Pm-3m TbHg(100) on Fm-3m BaF2(111)
functional: r2SCAN+rVV10
shortest nearest-neighbour distance across the interface: 2.26 Å
interface dipole potential step ΔV: 2.08 eV

cubic CdS (110)/monoclinic SrBi2O4 (100) stack
functional: r2SCAN+rVV10 with HSE06 band edges
valence band offset of CdS with respect to SrBi2O4: 0.493 eV
conduction band offset of CdS with respect to SrBi2O4: -0.930 eV

trigonal BaMg2P2 (10-11)/tetragonal CuGaSe2 (103) stack
functional: r2SCAN+rVV10 with HSE06 band edges
valence band offset of BaMg2P2 with respect to CuGaSe2: 0.0806 eV
conduction band offset of BaMg2P2 with respect to CuGaSe2: 0.473 eV

cubic RuSi (110) on top of cubic NaF (100), coincidence cell 2
functional: r2SCAN+rVV10
W_sep: 0.446 J/m2
shortest nearest-neighbour distance across the interface: 1.71 Å
interface dipole potential step ΔV: 2.24 eV

hexagonal Hf2S (10-12) on top of hexagonal TiSe (10-10)
functional: r2SCAN+rVV10
W_sep: 2.55 J/m2
shortest nearest-neighbour distance across the interface: 2.54 Å
ΔΦ (Hf2S relative to TiSe): -0.0413 eV

two-layer CrOCl
functional: r2SCAN+rVV10
remark: this method failed a lab check: normal stiffness
interlayer normal stiffness: 45.0 GPa/nm

R-3m Bi2Te3(0001) on P42/mnm FeGa3(111)
functional: r2SCAN+rVV10 with HSE06 band edges
valence band offset of Bi2Te3 with respect to FeGa3: 0.207 eV
conduction band offset of Bi2Te3 with respect to FeGa3: -0.452 eV

Pmmn Ag3Sn(001) on P41212 TeO2(101)
functional: r2SCAN+rVV10
shortest nearest-neighbour distance across the interface: 2.16 Å
interface dipole potential step ΔV: 0.0426 eV